Crystal & System & Theory & Remark & Result \\
\hline
Si(100)-(2×1), with one H on each dimer atom, carrying the product of MoOCl4 → MoOCl3* + Cl* (opening one of the surface's Si-Si bonds) & reaction MoCl3(μ-O)* + H2 → MoHCl2(μ-O)* + HCl, 1.18 nm² cell & rev-vdW-DF2//r2SCAN+rVV10 & not checked against measurements; the precursor's own reaction is doubtful & overall energy change of reaction from isolated reactants to isolated products 0.95 eV \\
bare TiN(100) & reaction [C2H6N]* + WCl5 → Cl* + [C2H6N]WCl4* at a full inhibitor layer of bis(dimethylamino)dimethylsilane (bound by SiMe2(NMe2)2 → SiC4H12N* + C2H6N*; 1.1 per nm²), 1.78 nm² cell & rev-vdW-DF2//r2SCAN+rVV10 & not checked against measurements; other bonds change too & overall energy change of reaction from isolated reactants to isolated products -1.37 eV \\
amorphous HfO2 with 6.7 OH per nm² & reaction [C3H7O]* + HfCl4 → Cl* + [C3H7O]HfCl3 at a full inhibitor layer of isopropanol (bound by iPrOH + OH* → C3H7O* + H2O; 5.0 per nm²), 1.19 nm² cell & ωB97M-V//r2SCAN+rVV10 & not checked against measurements; one patch of a glass that a learned potential made; other bonds change too & final-state energy with products adsorbed, relative to reactants at infinite separation -0.68 eV; overall energy change of reaction from isolated reactants to isolated products 0.18 eV \\
amorphous SiO$_2$ film surface with an areal OH density of 4.1/nm² & reaction O-H* + AlH3(NMe3) → O-AlH2(NMe3)* + H2 (AlH3(NMe3) = trihydrido(trimethylamine)aluminium), 1.45 nm² cell & HSE06-D3(BJ)//r2SCAN+rVV10 & not checked against measurements; one patch of a glass that a learned potential made; the slab has a lower form & final-state energy with products adsorbed, relative to reactants at infinite separation -2.33 eV; overall energy change of reaction from isolated reactants to isolated products -2.25 eV; product desorption energy 0.09 eV \\
clean tungsten (110) surface & reaction C7H18NSi* → CH2* + C6H16NSi* at a full inhibitor layer of (diethylamino)trimethylsilane (bound by SiMe3(NEt2) → SiC7H18N* + ½ H2; 2.0 per nm²), 1.48 nm² cell & r2SCAN+rVV10 & this method missed its lab check on layers' densities and losses; the products may lie far above their lowest places & reaction energy with products adsorbed -0.51 eV \\
bare Cu(111) & reaction C8H17S* + H2O → OctSH + OH* at a full inhibitor layer of 1-octanethiol (bound by OctSH → C8H17S* + ½ H2; 6.1 per nm²), 1.48 nm² cell & r2SCAN+rVV10 & this method missed its lab check on layers' densities and losses & final-state energy with products adsorbed, relative to reactants at infinite separation 0.85 eV; overall energy change of reaction from isolated reactants to isolated products 2.44 eV; ΔE$_{rxn}$ (separated reactants → separated products, surface annealed) 2.23 eV; product desorption energy 1.59 eV \\